Computed values

| Compound | Symmetry | Case | Method | Result | lab value |
|---|---|---|---|---|---|
| CaBiSbO$_{6}$ | P$\bar{3}$1c, no. 163 | at 600 K | r2SCAN | lattice thermal conductivity (k$_{L}$) 3.5 W/(m·K); k$_{L}$ (no isotope scattering) 3.6 W/(m·K); κ$_{L}$ at 100 nm grain size 2.8 W/(m·K); lattice contribution to the thermal diffusivity 1.3 mm²/s; volumetric heat capacity at constant volume 2.74 MJ/(m³ K); heat-capacity-weighted anharmonic linewidth (% of frequency) 2.7 | - |
| NiSn(BO$_{3}$)$_{2}$ | R$\bar{3}$, no. 148 | at 300 K | r2SCAN+U | lattice thermal conductivity (k$_{L}$) 17 W/(m·K); k$_{L}$ (no isotope scattering) 18 W/(m·K); κ$_{L}$ at 100 nm grain size 9.5 W/(m·K); lattice contribution to the thermal diffusivity 6.3 mm²/s; volumetric heat capacity at constant volume 2.70 MJ/(m³ K); heat-capacity-weighted anharmonic linewidth (% of frequency) 0.86 | - |
| Li$_{2}$SrGeS$_{4}$ | I$\bar{4}$2m, no. 121 | at 600 K | r2SCAN | lattice thermal conductivity (k$_{L}$) 1.7 W/(m·K); k$_{L}$ (no isotope scattering) 1.7 W/(m·K); κ$_{L}$ at 100 nm grain size 1.4 W/(m·K); lattice contribution to the thermal diffusivity 0.87 mm²/s; volumetric heat capacity at constant volume 1.91 MJ/(m³ K); heat-capacity-weighted anharmonic linewidth (% of frequency) 5.5 | - |
| Mg$_{2}$CoTa$_{2}$O$_{8}$ | C2/c, no. 15 | at 300 K | r2SCAN+U | a-axis lattice thermal conductivity 4.4 W/(m·K); b-axis lattice thermal conductivity 4.5 W/(m·K); lattice thermal conductivity along the c axis 6.0 W/(m·K) | - |
| Nb$_{2}$O$_{5}$ | P2$_{1}$/m, no. 11 | at 300 K | r2SCAN+rVV10 | lattice thermal conductivity (k$_{L}$) 6.2 W/(m·K); k$_{L}$ (no isotope scattering) 6.2 W/(m·K); κ$_{L}$ at 100 nm grain size 4.7 W/(m·K); lattice contribution to the thermal diffusivity 2.5 mm²/s; volumetric heat capacity at constant volume 2.49 MJ/(m³ K); heat-capacity-weighted anharmonic linewidth (% of frequency) 2.1 | Nb2O5 (amorphous): thermal conductivity = 1.1 W/(m K) (film, 298 K, after heating to 500 C, picosecond thermoreflectance) |
| BaAsF$_{5}$ | P$\bar{1}$, no. 2 | at 300 K | r2SCAN | lattice thermal conductivity (k$_{L}$) 1.1 W/(m·K); k$_{L}$ (no isotope scattering) 1.1 W/(m·K); κ$_{L}$ at 100 nm grain size 1.0 W/(m·K); lattice contribution to the thermal diffusivity 0.48 mm²/s; volumetric heat capacity at constant volume 2.29 MJ/(m³ K); heat-capacity-weighted anharmonic linewidth (% of frequency) 6.2 | - |
| BaGeTeO$_{6}$ | P$\bar{3}$1c, no. 163 | at 600 K | r2SCAN | lattice thermal conductivity (k$_{L}$) 4.0 W/(m·K); k$_{L}$ (no isotope scattering) 4.1 W/(m·K); κ$_{L}$ at 100 nm grain size 3.3 W/(m·K); lattice contribution to the thermal diffusivity 1.6 mm²/s; volumetric heat capacity at constant volume 2.58 MJ/(m³ K); heat-capacity-weighted anharmonic linewidth (% of frequency) 2.5 | - |
| YCo$_{3}$O$_{6}$ | C2/m, no. 12 | at 300 K | r2SCAN+U | a-axis lattice thermal conductivity 46 W/(m·K); b-axis lattice thermal conductivity 36 W/(m·K); lattice thermal conductivity along the c axis 19 W/(m·K) | - |